First-principles data

the Cu2CdSiS4(010) [Pmn21]/LiI(111) [Fm-3m] interface was studied in r²SCAN+rVV10, where its ideal work of separation equals 0.360 J/m^2, its shortest nearest-neighbour distance across the interface equals 2.48 Å and its dipole-induced potential shift at the interface equals 0.600 eV.